DFT results

r²SCAN+U+rVV10 gives V3TeCl7 (P3m1) a splitting between the top valence band and the next same-spin band of 0.01 eV.

DFT (r2SCAN) predicts that CeRhSi (Pnma) has a nearest-neighbour Rh–Si distance of 2.43 Å and a nearest-neighbour Ce–Rh distance of 2.99 Å.

DFT (r2SCAN) predicts that BaCaIn₂Rh (P4/mmm) has a plasma frequency ω_p of 2.75 eV, a root mean square (RMS) electron velocity on the Fermi surface of 3.57 ×10⁵ m/s, a ρ_0λ product of 25.4 ×10⁻¹⁶ Ω m², a smallest principal plasma frequency of 2.70 eV, a plasma frequency along the direction where it is highest of 2.77 eV and a product of bulk resistivity and mean free path (ρ_0λ) along the optimal axis of 24.7 ×10⁻¹⁶ Ω m².

r²SCAN+rVV10 gives C₁₀H₁₂La₂O₁₆ (P2₁/c) an energy separation between the two highest valence bands of 0.00 eV.

DFT (r2SCAN) predicts that Ru₆YZr₅ (Cmmm) (remark: metallic, and in good metals electrons carry most of the heat) has a ratio of bulk modulus to shear modulus of 2.15, a longitudinal sound velocity of 5.65 km/s, a v_t of 3.03 km/s, a mean acoustic wave velocity of 3.38 km/s, a Θ_D of 387 K and a minimum lattice thermal conductivity of 0.96 W/(m K).

DFT (r2SCAN) gives Ag₄AuPd₃ (Immm) a small-sphere absorption in water over the 400–700 nm range of 24 μm²/μm³ and a small-sphere absorption in water over the 700–1350 nm range of 5.2 μm²/μm³.

r²SCAN+SOC predicts that C4H9ClO2S (P21/c) has a valence-band spin-splitting energy of 0.00 meV, a linear-in-k valence-band spin-splitting parameter of 0.00 eV Å, a spin splitting Δ_CB of 0.00 meV and a spin-splitting parameter α of the conduction band of 0.00 eV Å.

r²SCAN shifted to the HSE06 gap predicts that CaO₇P₂Zn (P2₁/c) has a long-wavelength limit of the optical refractive index n_∞ of 1.65, an electronic contribution to the dielectric constant of 2.71, an index of refraction at 589 nm of 1.66, a long-wavelength refractive-index anisotropy of 0.018, a double refraction for 589 nm light of 0.019 and an Abbe number V_d of 77.